Calculated properties

compound, system, functional, remark, static isotropic electronic polarizability α_iso [Å^3]
gaseous LaCl2(NEt2), name: dichloro(diethylamido)lanthanum, ωB97M-V without VV10//ωB97X-D3(BJ), not checked against measurements, 19.9
gaseous MoCl(NCMe)2, name: bis(acetonitrile)chloromolybdenum, ωB97M-V without VV10//ωB97X-D3(BJ), not checked against measurements, 17.1
gaseous Sb(OH)(OiPr)2, name: hydroxodiisopropoxoantimony, ωB97M-V without VV10//ωB97X-D3(BJ), not checked against measurements, 18.8